Simulation summary

With DFT (PBEsol), we obtain for Sb₄SiSe₂S₆ (R3m) a hole mass (harmonic mean over directions) of 0.637 m_e, a shear modulus (Hill average) of 6.42 GPa, a Young's modulus (Hill average) of 18.25 GPa, a highest zone-centre vibration of the computed cell of 470.5 cm⁻¹, a median energy of the optical transitions of 3.373 eV and an energy of mixing from Sb4SiSe8 and Sb4SiS8 in the F-43m structure of 2.836 meV/atom. With MS-PBEl, we obtain for the neutral Ra vacancy in Li₂RaGeSe₄ (I4̄2m) (32-atom cell) a largest spin moment on one atom of 0.142 μB. Calculations on a (001) slab of Au₅Sn₄ intermetallic (I4/m) (8.1 Å film) with WC yield a work function of 4.41 eV. With DFT (PBEsol), we obtain for Ta incorporated on the Nb sublattice in lead niobium fluoride (PbNbF₆) (Fm3̄m) (1 in 4) a substitution energy of -0.12 eV. Calculations on Ti substituting for Al in A15 Mo3Al (Pm-3n) (1 in 8) with PET-OMat-S (machine-learned potential) yield a substitution energy of 0.79 eV. Calculations on lead metasilicate (PbSiO₃) (Pm3̄m) with DFT (PBEsol) yield a longitudinal speed of sound in a polycrystal of 6.527 km/s, a transverse speed of sound in a polycrystal of 3.753 km/s and an elastic Debye temperature of 572.8 K. With HSE06 hybrid DFT, we obtain for Be incorporated on the Al sublattice in tungsten aluminum oxide (WAlO₄) (C2/m) (1 in 6) (remark: doubtful: it includes the strain energy of another functional's geometry) a substitution energy of 3.33 eV. Calculations on copper silicide (Cu₃Si₂) (R3̄m) with HSE06 hybrid DFT (remark: doubtful: it includes the strain energy of another functional's geometry) yield a formation energy of 0.12 eV/atom. Calculations on Ir incorporated on the Ta sublattice in cubic tantalum carbide (1 in 16) with r2SCAN meta-GGA yield a lattice constant a of 4.459 Å, a mean distance from the doped site to its 6 nearest neighbours of 2.227 Å and a change in volume per atom of -0.229 %. Calculations on lanthanum palladium gallium germanide (La₃PdGa₃Ge₂) (P6̄2m) with HSE06 hybrid DFT (remark: doubtful: it includes the strain energy of another functional's geometry) yield a formation energy of -0.87 eV/atom. With HSE06 hybrid DFT, we obtain for Ni incorporated on the Co sublattice in full-Heusler MnCo₂Al (12.5% Ni) a density of states within about 0.4 eV of the Fermi level of 0.426 states/eV per atom, a spin polarisation near the Fermi level of -43.65 %, a net spin moment of the cell of 26.16 μB and a largest spin moment on one atom of 3.872 μB. Calculations on a (001) slab of lanthanum aluminum oxide (LaAl₃O₆) (C2/c) (5.4 Å film) with HSE06 hybrid DFT yield an electron affinity of 1.27 eV. Calculations on the neutral O interstitial in scandium copper zirconium selenide (ScCuZrSe₄) (Imma) (28-atom cell, from the pure elements) with r2SCAN meta-GGA yield a formation energy of -1.20 eV. With DFT (PBEsol), we obtain for Mn substituting for W in ZrWCoSi2 (I-4m2) (1 in 5) a lattice constant a of 3.756 Å, a lattice constant c of 10.43 Å, a mean distance from the doped site to its 8 nearest neighbours of 2.459 Å and a change in volume per atom of -1.411 %. Calculations on a (100) slab of BaSbO₂Cl (Cmcm) (8.7 Å film) with EV93 yield an electron affinity of 3.23 eV. With optB86b-vdW, we obtain for strontium hydride fluoride (SrHF) (P4/nmm) a calculated widest gap near the Fermi level of 2.829 eV and a calculated gap between filled and empty levels of 2.829 eV. Calculations on the (110) surface of Hf2FeIn (P4/mmm) (4.3 Å film) with HISS yield a work function of 4.21 eV. Calculations on a (110) slab of Ir₄Rh₅ intermetallic (I4/mmm) (11.4 Å film) with DFT-LDA (remark: doubtful: it includes the strain energy of another functional's geometry) yield a surface energy of 3.66 J/m2. Calculations on Hf₅Te₄Se₄ (C2/m) with DFT (PBEsol) yield a density of states within about 0.4 eV of the Fermi level of 0.409 states/eV per atom and an energy of mixing from Hf5Te8 and Hf5Se8 in the C2/m structure of 15.45 meV/atom. With rMS-RPBEl, we obtain for MnCo₂Sn₃ intermetallic (Cmmm) a density of states within about 0.4 eV of the Fermi level of 0.575 states/eV per atom, a spin polarisation near the Fermi level of 1.09 % and a largest spin moment on one atom of 3.109 μB. With r2SCAN meta-GGA, we obtain for a (311) slab of fluorite calcium fluoride (21.2 Å film) an ionization energy of 7.66 eV. In the lab, CaF2 (Fm-3m) shows an ionisation energy of 11.96 eV (printed as work function, counted from valence band top). With DFT (PBEsol), we obtain for substitutional Pb in fcc cobalt (1 in 27) (remark: doubtful) a net spin moment of the cell of 40.56 μB. With DFT (PBEsol), we obtain for Hf3C2N (P-3m1) a bulk modulus of 259 GPa. With r2SCAN meta-GGA, we obtain for a neutral H interstitial in In4AlP2Sb3 (P1) (30-atom cell) a largest shift of a host atom of 0.477 Å.